{"formula": "BaNb(BO3)2", "sg": "R-3", "xc": "r²SCAN", "modulus of elasticity in shear [GPa]": 37.8, "Young's modulus E [GPa]": 101, "Poisson's ratio σ": 0.33, "ρ_calc [g cm⁻³]": 4.52, "hydrostatic bulk modulus [GPa]": 81.6, "Ranganathan–Ostoja-Starzewski anisotropy index": 4.3}
{"formula": "strontium copper fluoride SrCuF6", "sg": "R-3m, No. 166", "xc": "r²SCAN", "modulus of elasticity in shear [GPa]": 18.7, "Young's modulus E [GPa]": 51.4, "Poisson's ratio σ": 0.37, "ρ_calc [g cm⁻³]": 4.49, "hydrostatic bulk modulus [GPa]": 65.7, "Ranganathan–Ostoja-Starzewski anisotropy index": 3.7}
{"formula": "Ba2AlBiAs", "sg": "P21/m", "xc": "r2SCAN+rVV10", "modulus of elasticity in shear [GPa]": 13.3, "Young's modulus E [GPa]": 34.1, "Poisson's ratio σ": 0.28, "ρ_calc [g cm⁻³]": 5.37, "hydrostatic bulk modulus [GPa]": 25.2, "Ranganathan–Ostoja-Starzewski anisotropy index": 0.48}
{"formula": "Sr3ScBi3", "sg": "C2/m", "xc": "r2SCAN+rVV10", "modulus of elasticity in shear [GPa]": 12.9, "Young's modulus E [GPa]": 33.9, "Poisson's ratio σ": 0.32, "ρ_calc [g cm⁻³]": 5.73, "hydrostatic bulk modulus [GPa]": 30.9, "Ranganathan–Ostoja-Starzewski anisotropy index": 0.93}